DFT results

Formula, Space group, Case, Method, Remark, Result
NaAg3O2F2, No. 55, non-spin-polarized, r2SCAN, -, volume 13.3 Å³ per atom
Mn2Ni3Si3, No. 62, -, r2SCAN, -, calculated band gap 0.00 eV
MgW3CN4, R3m, -, HSE06, without spin-orbit coupling, calculated band gap 0.00 eV
Sn2O, No. 5, -, r2SCAN+rVV10, -, magnetic moment 0.00 μB per atom